substitutional Hf at the Co site 0.1 Å below the Co/Si-terminated CoSi(100) surface / rev-vdW-DF2 / vertical position of Hf above the clean surface's outermost atoms: 0.60 Å / off-site displacement of Hf: 0.67 Å / minimum Hf–Si interatomic distance: 2.58 Å / minimum Hf–Co interatomic distance: 2.81 Å / q_Bader(Hf): 1.20 e / maximum host-atom displacement: 0.26 Å
a-InGaZnO (In:Ga:Zn = 10:1:1), O atom (of a hydroxyl; neighbours Zn at 2.12 Å (which has 4 O), In at 2.19 Å (5 O), In at 2.20 Å (6 O); H at 0.982 Å; 0.98 Å from the defect) at interstitial H (charge +1; as a hydroxyl; nearest metals In at 2.5 Å, In at 2.6 Å, Zn at 2.8 Å, In at 3.1 Å and Ga at 3.3 Å) / LAK with a full core hole on r2SCAN geometries (remark: such values missed their lab check; a learned potential made the glass) / ΔE_onset (O K-edge XAS, relative to the same atom without the defect): 2.49 eV / shift in the center of gravity of the O K-edge absorption relative to the same atom without the defect: 0.88 eV
bare Mo(110) surface, reaction MoCp2H2 → MoH(C5H5)2* + H* (MoCp2H2 = bis(cyclopentadienyl)dihydridomolybdenum) at a full inhibitor layer of bis(dimethylamino)dimethylsilane (bound by SiMe2(NMe2)2 → SiC6H17N2* + ½ H2; 2.0 per nm²), less one molecule per cell,, supercell area of 1.54 nm² / r2SCAN+rVV10 / TS Mo···H distance, shorter reacting contact: 1.81 Å / transition-state Mo-H distance of the reacting pairs, longer of the two: 2.56 Å / transition-state Mo–Mo separation at the reaction centre: 2.76 Å
amorphous In-Ga-Zn oxide (In:Ga:Zn = 5:1:6), O atom (bonded to 3 In at 2.10 to 2.17 Å), defect-free, quenched sample 4 / LAK on r2SCAN geometries (remark: such values missed their lab check; a learned potential made the glass) / ¹⁷O QCC (C_Q): 3.27 MHz